First-principles data

1. atomic H adsorbed on Ru(0001) precovered with 1.3 PhEt per nm², 1.59 nm² cell, PhEt: ethylbenzene: RPBE//rev-vdW-DF2 (remark: the same calculation in rev-vdW-DF2 missed its lab check on clean surfaces) ΔE$_{form}$, H$_{2}$(g) reference -0.44 eV